Simulation summary

HSE06 on r2SCAN geometries run on amorphous InGaZnO4 of low density (4.75 g/cm³), Ga atom (bonded to 4 O; 3.88 Å from the defect) at an O vacancy (charge +2; the missing O was bonded to 1 Ga and 2 Zn; nearest metals Ga at 2.5 Å, Zn at 2.8 Å, Zn at 2.9 Å, In at 3.0 Å and Ga at 3.7 Å) (remark: such values missed their lab check; a learned potential made the glass; the sign means little, as η is near 1) finished: ⁷¹Ga quadrupole coupling constant (C_Q) = -9.8 MHz